Simulation summary

Fe₄BAs₂ (#140), compare: mixture by GGA-PBEsol → DFT energy gap at the PBEsol level 0.00 eV
HfTi₂O₆ (#70), compare: mixture by GGA-PBEsol → DFT energy gap at the PBEsol level 2.46 eV